According to HSE06 ΔSCF on r2SCAN geometries, the metal atom (of those within 4 Å) whose 1s level changes most at interstitial H (charge +1) in a-In–Ga–Zn–O with cation ratio In:Ga:Zn = 5:1:6 (remark: not checked against measurements; a learned potential made the glass; some sites aren't minima in HSE06; some sites include a lasting rearrangement of the glass) has a Zn 2p ΔBE spread (1σ over the 17 selected sites that are Zn) of 0.33 eV.